CrMoC2 (space group P-6m2) was studied in HSEsol, where its Debye temperature from elastic constants equals 934.9 K.
URhSb (space group F-43m) was studied in PBEsol, where its Debye temperature from elastic constants equals 222.6 K.
Within HSE06, Y4SnSbS2 (space group P2/m) is found to have a Debye temperature from elastic constants of 318.5 K.
Within WC, MgTiBr6 (space group R-3) is found to have a Debye temperature from elastic constants of 230.4 K.